- zinc-blende ZnS [No. 216], -2% uniaxial strain along [001]: GGA-PBEsol lowest optical phonon at the zone centre (negative if imaginary) 280.0 cm⁻¹, mean electronic relative permittivity 6.067, long-wavelength refractive index (mean over directions) 2.463, birefringence (extraordinary less ordinary index) -0.022 [experiment: unstrained ZnS (wurtzite, P63mc): size of the birefringence 0.02; unstrained ZnS (zinc blende, F-43m): electronic permittivity 5.1; unstrained ZnS (zincblende, F-43m): refractive index 2.37 (average index)]
- Li2SrTiO4 [No. 121]: BEEF-vdW lowest optical phonon at the zone centre (negative if imaginary) 159.8 cm⁻¹
- Ba4LiZn3Ge4 [No. 121]: r2SCAN meta-GGA lowest optical phonon at the zone centre (negative if imaginary) 58.32 cm⁻¹
- NaFeO3 [R-3c]: r2SCAN meta-GGA (remark: not the ground state) lowest optical phonon at the zone centre (negative if imaginary) -287.6 cm⁻¹
- Cd5Hg2S6Se [No. 44], +2% uniaxial strain along [100], other dimensions held: GGA-PBEsol lowest optical phonon at the zone centre (negative if imaginary) 22.98 cm⁻¹
- TlBiCl6 [P312], on the lattice of InBiCl6: vdW-DF lowest optical phonon at the zone centre (negative if imaginary) 23.09 cm⁻¹
- ZrCuSn [No. 186]: DFT-LDA lowest optical phonon at the zone centre (negative if imaginary) 95.51 cm⁻¹
- FeMnNi [No. 107], on the lattice of FePdNi: GGA-PBEsol lowest optical phonon at the zone centre (negative if imaginary) 172.1 cm⁻¹